First-principles data

the reaction Ir(CH2CHCH2)3* + H* → Ir(CH2CHCH2)2* + CH3CHCH2* on Ir(211) precovered with 5.5 H per nm², 1.82 nm² cell
functional: RPBE//rev-vdW-DF2
remark: only an estimate, as no saddle converged
barrier height from the separately adsorbed reactants: 1.32 eV

Mo_5 cluster on the hydroxylated (-111) surface of monoclinic HfO2 with 2.3 nm⁻² terminal OH and 2.3 nm⁻² bridging OH, most stable structure located, not reacted with the substrate
functional: r2SCAN+rVV10
remark: this method missed its lab check; the intact adatom is only metastable; rests on an intact structure that is metastable against reacting with the surface
Eb/n relative to isolated adatoms (positive = attractive): 2.07 eV
reaction energy for cluster(N) → cluster(N−1) + isolated adatom, all adsorbed: 2.74 eV

aluminium nitride, yttrium-nitrogen pair (Y_Al–N_i), charge +1, spin 1, about C1 symmetry, nucleus: Al with 4 N at 1.84 to 1.88 Å, 2.75 Å from the atom with the most spin
functional: HSE06
²⁷Al quadrupolar coupling constant: 13.4 MHz
EFG asymmetry parameter η: 0.27
atomic spin population (Voronoi partitioning): 0.041 electrons
atomic s spin population ρs (PAW sphere): 0.007 electrons
p-projected spin magnetization within the atom's PAW sphere: 0.020 electrons
d-orbital spin population in the atom's PAW sphere: 0.012 electrons

the reaction CH3CH2I* → CH2CH2I* + H* on Mo(110) precovered with 10.7 O per nm², 1.12 nm² cell
functional: rev-vdW-DF2
remark: not checked against measurements; the layer rearranges into a higher form than its reference, and a lower one may exist; the layer rearranges into a lower form than its reference; the layer has a lower arrangement that the search missed
energy change of the surface reaction, each species adsorbed on its own: 0.36 eV

β-Si3N4(0001) with NH2 and NH coverages of 6.0 and 6.0 nm⁻², etch step (*N)2(*NH)Si(OH) + HF(g) + H2O(g) → (*N)2SiF(OH)···*NH2 + H2O(g) (HF adding across the Si-N back bond (to *NH), with H2O as the proton's relay), A_cell = 1.50 nm²
functional: transition-state theory on r2SCAN+rVV10
remark: this method missed its lab check on barriers; a proton is already shared or passed in the adsorbed state; the products lie above the transition state
log10 of the elementary-step rate constant in s⁻¹ from the adsorbed state at T = 25 °C: -10.1
log10 of the elementary-step rate constant in s⁻¹ from the adsorbed state at T = 250 °C: -0.7
log10 of the elementary-step rate constant in s⁻¹ from the adsorbed state at T = 600 °C: 4.3

substitutional fluorine impurity (F_O) in amorphous In-Ga-Zn-O of composition In:Ga:Zn = 1:2:1, at an O site with original bond lengths of 1.84 and 1.87 Å (Ga–O) and 2.33 Å (Zn–O)
functional: DD-PBE0
remark: a learned potential made the glass; not checked against measurements; one site in one model
Fermi level, counted upwards from the conduction band minimum, at which the ion takes two electrons and parts into a neutral O vacancy and a distant ion (charge +1): 0.14 eV

SiH3SiH2SiH2 adsorbed on Ni/Si-terminated NiSi(111) precovered with 2.6 PF3 per nm², 1.16 nm² cell
functional: rev-vdW-DF2
remark: this method missed its lab check on clean surfaces
ΔE_form (ref. SiH4(g) and H2(g)): -0.83 eV
change in adsorbate binding energy from the clean surface (positive = weakened, negative = strengthened): 0.22 eV

V_O near an interface of HfO2/SiO2/Si(001), 4.6 Å into the amorphous HfO2 from interface 3, the second interface of SiO2 with HfO2, at a site bonded to 3 Hf, Fermi level at the VBM of Si, against O2 molecules
functional: HSE06
remark: one site in one model; not checked against measurements
defect formation energy in charge state +1: 6.10 eV
defect formation energy in charge state 0: 6.41 eV

wurtzite GaN in P63mc, Li on Ga's site next to P on N's site, charge +1, spin 1/2, about C1 symmetry, nucleus: N with 1 P at 1.75 Å, 2 Ga at 1.99 to 2.00 Å and 1 Li at 2.00 Å, 1.75 Å from the atom with the most spin
functional: r2SCAN on HSE06 geometries
remark: this charge is never the stable one
¹⁴N nuclear quadrupole coupling constant: 3.05 MHz
atomic spin population (Voronoi partitioning): 0.058 electrons

reaction (Cp)* → cyclo[CCHCHCHCH]* + H* on Si-terminated hexagonal MoSi2(10-11)
functional: rev-vdW-DF2
transition-state C–H bond length for the bond being broken: 1.60 Å
magnitude of the imaginary frequency at the transition state in the rigid-slab approximation: 1104 cm^-1
net Bader charge of the adsorbate at the transition state: -1.49 e
zero-point energy correction to the forward activation energy: -0.16 eV

second transition state in the aqueous cleavage of the Ge-Ge bond of Ge(OH)3-GeH3 (a cluster model of germanium) by HF with H3O⁺, 3 further explicit waters, etchant at 1 mol/L, its parts already together, associative path; at this point: Ge-Ge breaks and 2 H transfers
functional: B3LYP-D4/C-PCM
distance between the central Ge and the leaving Ge: 3.571 Å
magnitude of the imaginary vibrational frequency: 53 cm^-1

Al(acac)(CH3)2(a) = Al(acac)(CH3)(a) + CH3(a) on Ru(10-11), acac: acetylacetonate
functional: optB88-vdW//rev-vdW-DF2
remark: this method puts whole depositions too far uphill
energy change of the surface reaction, each species adsorbed on its own: -0.57 eV